Computed values

Calculations on Ag15InAl16Se24S8 (P1) (temperature: 300, carriers: electrons, doping: 19) with r²SCAN yield a mobility of electrons at 300 K by AMSET along the second-best axis of 144 cm²/(V s), a share of polar phonons in the pure crystal's scattering of electrons at 300 K of 95 %, a rate at which polar phonons scatter electrons in the pure crystal at 300 K of 47.7 per ps, a mobility with 10¹⁹ electrons per cm³ at 300 K by AMSET of 175 cm²/(V s), a conductivity with 10¹⁹ electrons per cm³ at 300 K by AMSET of 280 S/cm and a peak power factor with electrons at 300 K by AMSET along the best axis of 6.2 μW/(cm K²).
Calculations on K2CuVTe4 (Fddd) (temperature: 300, carriers: electrons, doping: 19) with r²SCAN yield a mobility of electrons at 300 K by AMSET along the second-best axis of 5 cm²/(V s), a share of polar phonons in the pure crystal's scattering of electrons at 300 K of 100 %, a rate at which polar phonons scatter electrons in the pure crystal at 300 K of 130.6 per ps, a mobility with 10¹⁹ electrons per cm³ at 300 K by AMSET of 12 cm²/(V s), a conductivity with 10¹⁹ electrons per cm³ at 300 K by AMSET of 19 S/cm and a peak power factor with electrons at 300 K by AMSET along the best axis of 37.2 μW/(cm K²).
Calculations on InGaN2 (P-4m2) (temperature: 300, carriers: electrons, doping: 19) with r²SCAN yield a mobility of electrons at 300 K by AMSET along the second-best axis of 3805 cm²/(V s), a share of polar phonons in the pure crystal's scattering of electrons at 300 K of 83 %, a rate at which polar phonons scatter electrons in the pure crystal at 300 K of 4.3 per ps, a mobility with 10¹⁹ electrons per cm³ at 300 K by AMSET of 677 cm²/(V s), a conductivity with 10¹⁹ electrons per cm³ at 300 K by AMSET of 1085 S/cm and a peak power factor with electrons at 300 K by AMSET along the best axis of 6.6 μW/(cm K²).
Calculations on TlCu14In7Ga6O28 (P-3) (temperature: 300, carriers: electrons, doping: 19) with r²SCAN yield a mobility of electrons at 300 K by AMSET along the second-best axis of 97 cm²/(V s), a share of polar phonons in the pure crystal's scattering of electrons at 300 K of 92 %, a rate at which polar phonons scatter electrons in the pure crystal at 300 K of 33.4 per ps, a mobility with 10¹⁹ electrons per cm³ at 300 K by AMSET of 65 cm²/(V s), a conductivity with 10¹⁹ electrons per cm³ at 300 K by AMSET of 105 S/cm and a peak power factor with electrons at 300 K by AMSET along the best axis of 5.3 μW/(cm K²).